{"compound": "NbAu2 contact to Si(110)", "method": "DFT-r2SCAN", "interfacial energy [J/m2]": 0.79}
{"compound": "PdGe contact to diamond(111)", "method": "DFT-r2SCAN", "interfacial energy [J/m2]": 3.81}
{"compound": "LaIr5 on CdTe(110)", "method": "DFT-r2SCAN", "interfacial energy [J/m2]": -0.93}
{"compound": "Co2Si contact to CdSe(000-1)", "method": "DFT-r2SCAN", "interfacial energy [J/m2]": 1.35}
{"compound": "VPt3 on AlN(0001)", "method": "DFT-r2SCAN", "interfacial energy [J/m2]": 1.81}
{"compound": "Er3Si5 contact to Si(110), with segregated Cl", "method": "DFT-r2SCAN", "interfacial energy [J/m2]": 0.08}
{"compound": "ScPd on ZnO(10-10)", "method": "DFT-r2SCAN", "interfacial energy [J/m2]": -2.89}
{"compound": "ErAu2 on diamond(001)", "method": "DFT-r2SCAN", "interfacial energy [J/m2]": 2.89}
{"compound": "YAs contact to SiGe(100)", "method": "DFT-r2SCAN", "interfacial energy [J/m2]": 1.02}
{"compound": "ZrNi contact to InGaP2(001)", "method": "DFT-r2SCAN", "interfacial energy [J/m2]": -0.89}
{"compound": "WN contact to 4H-SiC(0001)", "method": "DFT-r2SCAN", "interfacial energy [J/m2]": -0.70}
{"compound": "Zr2Cu contact to Si(100)", "method": "DFT-r2SCAN", "interfacial energy [J/m2]": -1.32}